KHgBi [Pnma]; r2SCAN+rVV10; density ρ 7.80 g/cm³; formation energy with respect to competing phases -13 meV atom⁻¹; atomisation energy per atom 1.77 eV per atom; Fermi-level density of states 0.035 per eV per atom
Hf2ZrS6 [P-31m, #162]; r2SCAN+rVV10; magnetic moment per atom 0.00 μ_B/atom
MgFeF6 [C2, #5]; r2SCAN+U; E_form -2.72 eV per atom
CoFeSiO4 [Imma, #74]; r2SCAN+U; net magnetization 0.00 T; energy by which FM order is favored over the best competing order -5 meV per magnetic atom
ZrBrCl [R3m, #160]; HSE06 hybrid DFT; computed E_gap 1.28 eV
Ba2Pb(AsO4)2 [R-3m]; r2SCAN meta-GGA; magnetic moment per atom 0.00 μ_B/atom
TlTaCl6 [R-3, #148]; GGA-PBE; magnetic moment per atom 0.00 μ_B/atom
Co2PtS3 [P-4m2, #115]; r2SCAN+rVV10 fit to orders; width of the magnon spectrum from mapping the energies of magnetic orders onto a spin model 145 meV; θCW (fit to energies of magnetic configurations) -953 K
KNa2Cu3P2 [R-3m, #166]; r2SCAN meta-GGA; E_form -0.44 eV per atom
Na4VO4F [P21, #4]; r2SCAN meta-GGA; E_form -2.44 eV per atom
EuPt2Cd2 [I4/mmm]; r2SCAN meta-GGA; computed E_gap 0.00 eV
Mo(OH)3 [P1, #1]; GGA-PBE; density ρ 4.25 g/cm³; atomisation energy per atom 4.39 eV per atom
CdPdCl6 [R3, #146]; r2SCAN meta-GGA; E_form -0.86 eV per atom
Hg2SO4 (mercurous sulfate) [P2/c, #13]; HSE06 hybrid DFT; computed E_gap 3.12 eV
MgZrFeSn [F-43m, #216]; r2SCAN meta-GGA; magnetic moment per atom 0.00 μ_B/atom
CsNiTe3 [P63/mmc, #194]; r2SCAN+rVV10; density ρ 5.61 g/cm³; atomisation energy per atom 3.09 eV per atom; Fermi-level density of states 0.213 per eV per atom
Ir2SbS3 [P21, #4]; r2SCAN+rVV10 (remark: the magnetic order is undecided); magnetic moment per atom 0.07 μ_B/atom
Ca5N6 [C2/m]; r2SCAN meta-GGA; density ρ 2.89 g/cm³; formation energy with respect to competing phases 56 meV atom⁻¹; atomisation energy per atom 4.30 eV per atom; Fermi-level density of states 0.25 per eV per atom
ZrFe2P2 [Pnma, #62]; r2SCAN meta-GGA; computed E_gap 0.31 eV
CdAlCl4 [P-1, #2]; r2SCAN+rVV10; E_form -1.58 eV per atom
B2 PdAl; GGA-PBE; average volume per atom 14.6 Å3/atom
LuOs3B2 [P6/mmm, #191]; GGA-PBE; magnetic moment per atom 0.00 μ_B/atom
Li4CaBi2 [R-3m, #166]; GGA-PBE; magnetic moment per atom 0.00 μ_B/atom
Cs2Li5Zn2Cl11 [R3, #146], compare: mixture; PBE against the same mixture; formation energy from competing phases (GGA-PBE) 14 meV atom⁻¹
L10 PdCd; BEEF-vdW; density ρ 10.10 g/cm³; Fermi-level density of states 0.29 per eV per atom
CdMnIn4S8 [R3m, #160]; r2SCAN+rVV10; computed Eg (direct) 0.17 eV
Co2MnO4 [Fd-3m]; r2SCAN meta-GGA; largest atom-resolved magnetic moment 3.79 μ_B; net magnetization 0.00 T; energy by which FM order is favored over the best competing order -20 meV per magnetic atom; vs measured: saturation moment per atom 0.014 μB (spinel)
K2Ba(O2)2 [C2/m, #12]; r2SCAN meta-GGA; magnetic moment per atom 0.00 μ_B/atom
C2H2NI [C2/m]; r2SCAN+D4; density ρ 2.91 g/cm³; formation energy with respect to competing phases 293 meV atom⁻¹
KSrCl3 [Pnma]; r2SCAN+rVV10; density ρ 2.51 g/cm³; formation energy with respect to competing phases 40 meV atom⁻¹; atomisation energy per atom 4.01 eV per atom
NbBe2C2 [P-3m1, #164]; r2SCAN meta-GGA; density ρ 5.20 g/cm³; formation energy with respect to competing phases 67 meV atom⁻¹; atomisation energy per atom 6.21 eV per atom; Fermi-level density of states 0.21 per eV per atom
La7As2Se6 [Fm-3m]; r2SCAN meta-GGA; shear modulus 34 GPa; Young modulus 87 GPa